Pd3 S8 Ta2 (space group No. 55) by r²SCAN → nearest neighbours (Pd–S) 2.33 Å, nearest neighbours (Ta–S) 2.43 Å
Al1 In1 Y1 (space group No. 187) by r²SCAN → nearest neighbours (In–Al) 2.71 Å, nearest neighbours (Y–In) 3.26 Å
Ba7 Ca2 (space group No. 189) by r²SCAN → nearest neighbours (Ba–Ca) 4.15 Å, nearest neighbours (Ba–Ba) 4.32 Å
C10H12F6O6 (space group P21/c) by r2SCAN+rVV10 → nearest neighbours (H–O) 0.98 Å, nearest neighbours (C–H) 1.09 Å, nearest neighbours (C–O) 1.21 Å, nearest neighbours (C–F) 1.34 Å
S4 Tl2 U1 Y1 (space group No. 10) by r2SCAN+rVV10 → nearest neighbours (Y–S) 2.76 Å, nearest neighbours (U–S) 2.80 Å, nearest neighbours (Tl–S) 3.21 Å
Ga1 O5 Sb1 Sr1 (space group No. 15) by r²SCAN → nearest neighbours (Ga–O) 1.84 Å, nearest neighbours (Sb–O) 1.95 Å, nearest neighbours (Sr–O) 2.45 Å
Cd2 Ni1 O6 Te1 (space group No. 14) by r2SCAN+U → nearest neighbours (Te–O) 1.93 Å, nearest neighbours (Ni–O) 2.06 Å, nearest neighbours (Cd–O) 2.24 Å
B2 Hf1 Ir5 Sc2 (space group No. 127) by r²SCAN → nearest neighbours (Ir–B) 2.22 Å, nearest neighbours (Hf–Ir) 2.72 Å, nearest neighbours (Sc–B) 2.74 Å
cesium bismuth molybdate (CsBiMo2O8) (space group No. 147) by r²SCAN → nearest neighbours (Mo–O) 1.72 Å, nearest neighbours (Bi–O) 2.32 Å, nearest neighbours (Cs–O) 3.27 Å
Br1 Cs3 H2 (space group No. 164) by r2SCAN+rVV10 → nearest neighbours (Cs–H) 3.20 Å, nearest neighbours (Cs–Br) 3.55 Å
Al1 Cu1 La3 (space group No. 12) by r²SCAN → nearest neighbours (Cu–Cu) 2.48 Å, nearest neighbours (Al–Al) 2.67 Å, nearest neighbours (La–Cu) 2.86 Å, nearest neighbours (La–Al) 3.21 Å
Hf2WIn (space group P4/mmm) by r²SCAN → nearest neighbours (Hf–W) 2.87 Å, nearest neighbours (Hf–In) 3.05 Å
In2 Rh1 Zn1 (space group No. 194) by r²SCAN → nearest neighbours (Rh–Zn) 2.55 Å, nearest neighbours (Rh–In) 2.86 Å
Br2 Cl1 Fr3 (space group No. 164) by r2SCAN+rVV10 → nearest neighbours (Fr–Cl) 3.55 Å, nearest neighbours (Fr–Br) 3.67 Å
La4PtAl12 (space group Im-3m) by r²SCAN → nearest neighbours (Pt–Al) 2.61 Å, nearest neighbours (Al–Al) 2.90 Å, nearest neighbours (La–Al) 3.15 Å
Cu1 Hf2 La1 N4 (space group No. 63) by r²SCAN → nearest neighbours (Cu–N) 1.96 Å, nearest neighbours (Hf–N) 2.12 Å, nearest neighbours (La–N) 2.42 Å
Ir1 Mn5 Ta6 (space group No. 71) by r²SCAN → nearest neighbours (Ta–Mn) 2.61 Å, nearest neighbours (Ta–Ir) 2.70 Å
Bi1 Mn2 O6 Sr1 (space group No. 8) by r2SCAN+U → nearest neighbours (Mn–O) 1.92 Å, nearest neighbours (Bi–O) 2.31 Å, nearest neighbours (Sr–O) 2.55 Å
Ba2 Co1 Ir1 (space group No. 160) by r2SCAN+rVV10 → nearest neighbours (Co–Ir) 2.44 Å, nearest neighbours (Ba–Co) 3.26 Å, nearest neighbours (Ba–Ir) 3.26 Å
CrAl3 (space group Pm-3m) by r²SCAN → nearest neighbours (Cr–Al) 2.75 Å
Ag1 Al1 Au6 (space group No. 123) by r²SCAN → nearest neighbours (Au–Al) 2.83 Å, nearest neighbours (Au–Au) 2.84 Å, nearest neighbours (Ag–Au) 2.92 Å
Hg1 Rb1 Te3 Tm1 (space group No. 63) by r2SCAN+rVV10 → nearest neighbours (Hg–Te) 2.78 Å, nearest neighbours (Tm–Te) 3.07 Å, nearest neighbours (Rb–Te) 3.68 Å
K2 Mg1 Np2 Se6 (space group No. 12) by r2SCAN+rVV10 → nearest neighbours (Mg–Se) 2.79 Å, nearest neighbours (Np–Se) 2.83 Å, nearest neighbours (K–Se) 3.28 Å
Ag2 Ba1 O4 Si1 (space group No. 121) by r²SCAN → nearest neighbours (Si–O) 1.65 Å, nearest neighbours (Ag–O) 2.32 Å, nearest neighbours (Ba–O) 2.86 Å
C30H26Co3O16 (space group P-1) by r2SCAN+rVV10 → nearest neighbours (H–O) 0.97 Å, nearest neighbours (H–C) 1.08 Å, nearest neighbours (C–O) 1.23 Å, nearest neighbours (C–C) 1.38 Å, nearest neighbours (Co–O) 2.02 Å
Ba3 S1 Se2 (space group No. 164) by r2SCAN+rVV10 → nearest neighbours (Ba–S) 3.22 Å, nearest neighbours (Ba–Se) 3.29 Å
Cs1 Gd1 Mg1 S3 (space group No. 63) by r2SCAN+rVV10 → nearest neighbours (Mg–S) 2.40 Å, nearest neighbours (Gd–S) 2.78 Å, nearest neighbours (Cs–S) 3.54 Å
Cs2 F5 Fe1 (space group No. 123) by r2SCAN+U → nearest neighbours (Fe–F) 1.92 Å, nearest neighbours (Cs–F) 3.11 Å
Cu1 Hg1 I6 Zr1 (space group No. 8) by r2SCAN+rVV10 → nearest neighbours (Cu–I) 2.57 Å, nearest neighbours (Cu–Hg) 2.78 Å, nearest neighbours (Zr–I) 2.83 Å
monazite-type cerium(III) phosphate by r2SCAN+U → nearest neighbours (P–O) 1.53 Å, nearest neighbours (Ce–O) 2.45 Å
Ag1 C2 O6 Sc1 (space group No. 15) by r²SCAN → nearest neighbours (C–O) 1.25 Å, nearest neighbours (Sc–O) 2.08 Å, nearest neighbours (Ag–O) 2.23 Å
Au4 Ca2 Mg1 Si3 (space group No. 115) by r²SCAN → nearest neighbours (Au–Si) 2.41 Å, nearest neighbours (Mg–Au) 2.62 Å, nearest neighbours (Ca–Si) 3.23 Å